DFT results

Formula & Space group & System & Functional & Remark & Result \\
\hline
TiAl$_{7}$ & No. 225 & - & EAM (force field) & - & V/N 16.9 Å³/atom \\
AgInC4N4 & P-43m & at 3 GPa & PBEsol & without LO-TO splitting & highest-frequency Γ mode without LO–TO splitting 2299 cm^-1 \\
Cd$_{2}$Zn$_{2}$SeTe$_{3}$ & No. 25 & - & r2SCAN & - & V/N 30.2 Å³/atom \\
Be$_{3}$Zn$_{2}$O$_{5}$ & No. 160 & - & vdW-DF2 & doubtful: it includes the strain energy of another functional's geometry & E$_{f}$ -2.37 eV per atom \\